First-principles data

Crystal	Space group	Theory	Result
Ag₂Ni₃(HPO₄)(PO₄)₂	Ima2	r2SCAN+U	principal EFG component Vzz at the H site 2.60 ×10²¹ V/m²; electric field gradient asymmetry η at the hydrogen nucleus 0.24; absolute value of eQV_zz/h at the hydrogen nucleus 0.180 MHz; highest-frequency H NQR line 0.145 MHz
iron cobalt nickel nitride (FeCo₂NiN)	P4/mmm	r2SCAN	principal EFG component Vzz at the Fe site -6.72 ×10²¹ V/m²; electric field gradient asymmetry η at the iron nucleus 0.00; principal EFG component Vzz at the Co site 3.31 ×10²¹ V/m²; electric field gradient asymmetry η at the cobalt nucleus 0.56; absolute value of eQV_zz/h at the cobalt nucleus 33.6 MHz; highest-frequency Co NQR line 6.97 MHz
KTl2LaBr6	P21/c	r2SCAN+rVV10	principal EFG component Vzz at the K site 0.92 ×10²¹ V/m²; electric field gradient asymmetry η at the potassium nucleus 0.18; absolute value of eQV_zz/h at the potassium nucleus 1.34 MHz; highest-frequency K NQR line 0.675 MHz; principal EFG component Vzz at the Tl site 5.56 ×10²¹ V/m²; electric field gradient asymmetry η at the thallium nucleus 0.61
yttrium vanadium boride (YV₂B₆)	P6/mmm	r2SCAN	principal EFG component Vzz at the Y site -0.37 ×10²¹ V/m²; electric field gradient asymmetry η at the yttrium nucleus 0.00; principal EFG component Vzz at the V site 1.59 ×10²¹ V/m²; electric field gradient asymmetry η at the vanadium nucleus 0.00; absolute value of eQV_zz/h at the vanadium nucleus 2.00 MHz; highest-frequency V NQR line 0.428 MHz
La₃ReO₆Cl₃	P6₃/m	r2SCAN	principal EFG component Vzz at the La site -4.39 ×10²¹ V/m²; electric field gradient asymmetry η at the lanthanum nucleus 0.24; absolute value of eQV_zz/h at the lanthanum nucleus 21.9 MHz; highest-frequency La NQR line 4.66 MHz; principal EFG component Vzz at the Re site -84.1 ×10²¹ V/m²; electric field gradient asymmetry η at the rhenium nucleus 0.00
CsNa₂Li₄B₇O₁₄	P-1	r2SCAN	principal EFG component Vzz at the Cs site -7.35 ×10²¹ V/m²; electric field gradient asymmetry η at the cesium nucleus 0.97; absolute value of eQV_zz/h at the cesium nucleus 0.610 MHz; highest-frequency Cs NQR line 0.117 MHz
Na₃Cu(NO₃)(P₂O₇)·3H₂O	P2₁/m	r2SCAN+U	principal EFG component Vzz at the Cu site -15.6 ×10²¹ V/m²; electric field gradient asymmetry η at the copper nucleus 0.02; absolute value of eQV_zz/h at the copper nucleus 83.1 MHz; highest-frequency Cu NQR line 41.6 MHz; principal EFG component Vzz at the N site -0.46 ×10²¹ V/m²; electric field gradient asymmetry η at the nitrogen nucleus 0.79
cesium sodium indium iodide (CsNaIn₂I₈)	P-3	r2SCAN+rVV10	principal EFG component Vzz at the Cs site 0.23 ×10²¹ V/m²; electric field gradient asymmetry η at the cesium nucleus 0.00; absolute value of eQV_zz/h at the cesium nucleus 0.019 MHz; highest-frequency Cs NQR line 0.004 MHz; principal EFG component Vzz at the Na site -0.079 ×10²¹ V/m²; electric field gradient asymmetry η at the sodium nucleus 0.00
K2LiTiP2	Ibam	r2SCAN	principal EFG component Vzz at the K site -0.41 ×10²¹ V/m²; electric field gradient asymmetry η at the potassium nucleus 0.25; absolute value of eQV_zz/h at the potassium nucleus 0.591 MHz; highest-frequency K NQR line 0.299 MHz; principal EFG component Vzz at the Li site 0.124 ×10²¹ V/m²; electric field gradient asymmetry η at the lithium nucleus 0.90
potassium barium uranium oxide (KBaUO₄)	I4mm	r2SCAN+U	principal EFG component Vzz at the K site -1.50 ×10²¹ V/m²; electric field gradient asymmetry η at the potassium nucleus 0.00; absolute value of eQV_zz/h at the potassium nucleus 2.18 MHz; highest-frequency K NQR line 1.09 MHz; principal EFG component Vzz at the Ba site -11.1 ×10²¹ V/m²; electric field gradient asymmetry η at the barium nucleus 0.00
ytterbium ruthenium boride (YbRu₄B₄)	I4₁/acd	r2SCAN	principal EFG component Vzz at the Ru site -6.39 ×10²¹ V/m²; electric field gradient asymmetry η at the ruthenium nucleus 0.50; absolute value of eQV_zz/h at the ruthenium nucleus 71.1 MHz; highest-frequency Ru NQR line 20.4 MHz; principal EFG component Vzz at the B site 0.43 ×10²¹ V/m²; electric field gradient asymmetry η at the boron nucleus 0.83
C₆H₁₀Cl₂Cu₂N₂O₂	C2/c	r2SCAN+rVV10	principal EFG component Vzz at the Cl site -8.50 ×10²¹ V/m²; electric field gradient asymmetry η at the chlorine nucleus 0.35; absolute value of eQV_zz/h at the chlorine nucleus 16.8 MHz; highest-frequency Cl NQR line 8.56 MHz
FrRaNbS4	P21/m	r2SCAN+rVV10	principal EFG component Vzz at the Fr site 7.85 ×10²¹ V/m²; electric field gradient asymmetry η at the francium nucleus 0.37; principal EFG component Vzz at the Ra site -17.8 ×10²¹ V/m²; electric field gradient asymmetry η at the radium nucleus 0.67; principal EFG component Vzz at the Nb site -4.12 ×10²¹ V/m²; electric field gradient asymmetry η at the niobium nucleus 0.65
(S₈)₃(AsBr₃)	R3m	r2SCAN+rVV10	principal EFG component Vzz at the As site -15.1 ×10²¹ V/m²; electric field gradient asymmetry η at the arsenic nucleus 0.00; absolute value of eQV_zz/h at the arsenic nucleus 113 MHz; highest-frequency As NQR line 56.7 MHz; principal EFG component Vzz at the Br site 55.3 ×10²¹ V/m²; electric field gradient asymmetry η at the bromine nucleus 0.00
FrCu2BrCl2	P21/m	r2SCAN+rVV10	principal EFG component Vzz at the Fr site -6.87 ×10²¹ V/m²; electric field gradient asymmetry η at the francium nucleus 0.46; principal EFG component Vzz at the Cu site -3.82 ×10²¹ V/m²; electric field gradient asymmetry η at the copper nucleus 0.86; absolute value of eQV_zz/h at the copper nucleus 20.3 MHz; highest-frequency Cu NQR line 11.3 MHz
C15H9BrN2O3S	P-1	r2SCAN+rVV10	principal EFG component Vzz at the S site 15.7 ×10²¹ V/m²; electric field gradient asymmetry η at the sulfur nucleus 0.64; absolute value of eQV_zz/h at the sulfur nucleus 26.3 MHz; highest-frequency S NQR line 14.0 MHz; principal EFG component Vzz at the Br site 75.4 ×10²¹ V/m²; electric field gradient asymmetry η at the bromine nucleus 0.15